Computed values

Compound; Symmetry; System; Theory; Result
CaNbBi2O8(010); Cmmm; film 7.1 angstroms in thickness; DFT-HSE06; electron work function 6.2 eV
tetragonal SrWO4(101); -; film 9.8 angstroms in thickness; r2SCAN+SOC; CBM depth below vacuum 0.9 eV
Rh3Si(101); I4/mcm; film 8.6 angstroms in thickness; MS1; electron work function 4.8 eV
Cd5S2Se3(100); Imm2; film 4.2 angstroms in thickness; DFT-PBEsol; ionization potential (IP) 5.8 eV
Na6CdGe2(010); C2/m; film 5.2 angstroms in thickness; HSE12s; calculated band-gap energy 0.0 eV
LaRhNiAl2; Cmme; -; r2SCAN-L; electronic DOS in a window of about ±0.4 eV centered on the Fermi energy 0.642 states/eV per atom
La2Pd6B(0001); P-3m1; film 5.3 angstroms in thickness; SevenNet-0 (machine-learned potential); surface energy σ 0.6 J/m^2
gamma-Ti3O5; C2/c; Si substituting for O (site 1 of 3), 1 in 20; HSEsol; electronic DOS in a window of about ±0.4 eV centered on the Fermi energy 0.279 states/eV per atom
SrRuIr2Ga4; R-3m; Cu_Ru center, 1/4 substitution; DFT-PBEsol; electronic DOS in a window of about ±0.4 eV centered on the Fermi energy 0.402 states/eV per atom
LaAuGa2Al4; P4/mmm; Cd_Ga center, 1/8 substitution; r2SCAN+SOC; ΔE_sub 0.6 eV
BaAg4Sb2(001); P42/mnm; film 11.2 angstroms in thickness; DFT-HSE06; calculated band-gap energy 0.0 eV
Ta2WSn; Ama2; -; HSEsol; electronic DOS in a window of about ±0.4 eV centered on the Fermi energy 0.321 states/eV per atom